First-principles data

GaAs (F-43m) with S on 6.25% of the As sites (1.4×10²¹ cm⁻³), periodic array of neutral dopants, at the undoped r2SCAN lattice, no spin-orbit coupling / LAK on r²SCAN geometries (remark: the same calculation in HSE06 missed its lab check; the sampled k-points may miss some valleys) / optical effective mass of the electrons 0.263 m_e / unscreened plasma energy 2.68 eV
Cu_Si substitution at the CSL Σ5 (310)[001] symmetric tilt boundary in CaF2-structured NiSi$_{2}$, one segregated atom for every 0.92 nm² of boundary / r²SCAN (remark: not checked against measurements) / segregation energy from a substitutional site in bulk NiSi2 (negative if bound) (most stable site) 0.40 eV
the reaction B2* → 2 B* on Al/Rh-terminated RhAl(110) / rev-vdW-DF2 (remark: the barrier may be too low, as DFT didn't follow the whole path) / B-B distance in the transition state (breaking bond) 2.55 Å / magnitude of the transition state's imaginary frequency (rigid slab) 71 cm-1 / net Bader charge on the adsorbate in the transition state -0.94 e / zero-point correction to the forward barrier -0.04 eV
wurtzite GaN with Lu on 8.33% of the cation sites, stress-free, one quasi-random Ga44Lu4N48 cell, single domain / HSE06 (remark: the same calculation in r2SCAN+rVV10 missed its lab check) / piezoelectric constant d33 4.3 pm/V / piezoelectric constant d31 -2.0 pm/V / piezoelectric constant d15 -3.1 pm/V / piezoelectric constant d33,f of a clamped film (along c) 3.02 pm/V
cyclo[C(C(CH2)(CH3))CHCHC(CH3)CHCH] adsorbed on Ru(10-15) / rev-vdW-DF2 (remark: this method missed its lab check on binding energies) / harmonic free energy of adsorption at 10 Pa (200 °C) -2.49 eV / harmonic free energy of adsorption at 10 Pa (300 °C) -2.17 eV / harmonic free energy of adsorption at 10 Pa (400 °C) -1.85 eV
the gas-phase dissociation SnH2(CO) → SnH2 + CO / r²SCAN-D4//ωB97X-D3(BJ) (remark: not checked against measurements) / bond dissociation energy at 0 K 0.62 eV
PbTa3S6 in P63/mcm, r2SCAN structure / r²SCAN+SOC / ballistic conductance per area (across the (0001) plane) 0.0484 ×10¹⁵ S/m² / ballistic conductance per area (across the (10-10) plane) 0.238 ×10¹⁵ S/m² / ballistic conductance per area (across the (11-20) plane) 0.240 ×10¹⁵ S/m² / ballistic conductance per area (across the (10-11) plane) 0.226 ×10¹⁵ S/m²
amorphous Si3N4 with 4.3 NH2 and 4.3 NH per nm², reaction N-H* + Hf(MeCp)2Me2 → N-Hf(MeCp)2Me* + CH4 (Hf(MeCp)2Me2 = dimethylbis(methylcyclopentadienyl)hafnium) at a full inhibitor layer of acetic acid (bound by AcOH + NH2* → C2H3O2* + NH3; 4.3 per nm²), less one molecule per cell,, 1.16 nm² cell / ωB97M-V//r²SCAN+rVV10 (remark: not checked against measurements; crowded by its periodic images; its edge-sharing tetrahedra may be unusually reactive; one patch of a glass that a learned potential made; the slab has a lower form) / activation barrier (from the adsorbed state) 2.01 eV
the gas-phase ligand exchange AlF3 + SiH2I2 → AlF2I + SiH2FI / ωB97M-V//ωB97X-D3(BJ) / Eckart tunneling factor at the highest transition state (100 °C) 1 / Eckart tunneling factor at the highest transition state (200 °C) 1 / Eckart tunneling factor at the highest transition state (300 °C) 1 / Eckart tunneling factor at the highest transition state (400 °C) 1
clean (110) surface of tungsten, Mo(C6H6)2 adsorbed, 1.13 nm² surface unit cell / r²SCAN+rVV10 (remark: crowded by its periodic images; the adsorbed molecule has a nearly broken bond) / shortest distance from the molecule's Mo to the surface's W 2.55 Å / shortest distance from the molecule's C to the surface's W 2.08 Å / elongation of the molecule's most stretched Mo-C bond on adsorption 82 % / net Bader charge of the adsorbed molecule -2.24 e
N_O in a-InGaZnO$_{4}$ (cooling rate 270 K/ps), O site originally coordinated by Ga (1.82 Å) and two In (2.13 and 2.18 Å) / HSE06 (remark: a learned potential made the glass; not checked against measurements, and a related check on crystals missed; the RPA puts such levels lower in energy; one site in one model) / transition level below conduction band (+1/-1) 0.70 eV
Hf$_{5}$NiSb$_{3}$ in P6$_{3}$/mcm, r2SCAN-relaxed structure / LAK + Boltzmann transport with a constant mean free path (remark: the same calculation in r2SCAN missed its lab check; the mean Hall coefficient's sign depends on the scattering that is assumed; so anisotropic that a polycrystal's value can lie far from the mean) / ordinary weak-field Hall coefficient at 295 K (negative if electron-like) (field along a) 3.59 ×10⁻¹⁰ m³/C / ordinary weak-field Hall coefficient at 295 K (negative if electron-like) (field along c) 0.288 ×10⁻¹⁰ m³/C / ordinary weak-field Hall coefficient at 295 K (negative if electron-like) (averaged over directions) 2.49 ×10⁻¹⁰ m³/C